optB88-vdW run on PbInZn4Hf6 in I4/mmm, No. 139 (remark: doubtful: it includes the strain energy of another functional's geometry) finished: energy of mixing from Hf3Zn2In and Hf3Zn2Pb in the P4/mmm structure = 0.136 meV/atom